Simulation summary

| crystal | space group | functional | result |
|---|---|---|---|
| TaFe2Pt8 | C2/m | r2SCAN meta-GGA | Fe spin moment magnitude (with SOC) 3.43 μB; total spin moment (SOC included) 7.93 μB per formula unit |
| Ra2ReF8 | C2/m | r2SCAN meta-GGA | Re spin moment magnitude (with SOC) 1.43 μB; total spin moment (SOC included) 2.94 μB per formula unit |
| Sr2TiPt4Ge3 | P-4m2 | r2SCAN meta-GGA | Ti spin moment magnitude (with SOC) 0.60 μB |
| CoTaTi | Fddd, #70 | r2SCAN meta-GGA | Ti spin moment magnitude (with SOC) 0.36 μB; total spin moment (SOC included) 0.35 μB per formula unit |